First-principles data

TiP (#225) | r²SCAN | spin polarization of the current (negative for minority spin): 0.00 % | min. plasma freq. over all directions: 5.80 eV | maximum plasma frequency over all directions: 5.80 eV | resistivity scaling figure of merit ρ0 × λ: 8.5 10⁻¹⁶ Ω m² | ρ0λ along the optimal transport axis: 8.5 10⁻¹⁶ Ω m² | resistivity times electron mean free path along the axis where the product is largest: 8.5 10⁻¹⁶ Ω m²